Computed values

[r2SCAN] Li5Mg2AlP4 (I-42m): bulk modulus = 55 GPa
[r2SCAN] Ag7 As1 Sc1 (P4/nmm, #129): bulk modulus = 98 GPa
[r2SCAN] Si4 Ti1 V9 W2 (P4̄m2, #115): bulk modulus = 212 GPa
[r2SCAN] Ni3 Pt1 Zn4 (P4/mmm, #123): bulk modulus = 176 GPa
[r2SCAN] Co7 Ga1 Ni8 (P4/mmm, #123): bulk modulus = 212 GPa
[r²SCAN+rVV10] Bi1 Se2 Ta1 (P6̄m2, #187): bulk modulus = 80 GPa
[r2SCAN] Ir2 P10 Pt3 (Pc, #7): bulk modulus = 197 GPa
[r²SCAN+rVV10] Al2 Cs1 Cu1 Te4 (Ama2, #40): bulk modulus = 20 GPa